At the r2SCAN+U level, a neutral O monovacancy in Cs9K3Fe2W4O24 in P-3m1, #164 shows a vacancy-induced change in total magnetic moment of 0.00 μB.
At the r²SCAN level, a neutral Ga monovacancy in half-Heusler TaPtGa shows a vacancy-induced change in total magnetic moment of 0.00 μB.